First-principles data

Task: estimate the HSEsol+SOC result for ScBPAs [R3m].
Answer: calculated smallest direct gap 1.339 eV

Task: estimate the PET-OMat-S+D3(BJ) (machine-learned potential) result for the strontium lead hafnium oxide SrPbHf₂O₆ [Amm2].
Answer: volume per atom 13.9 Å³ per atom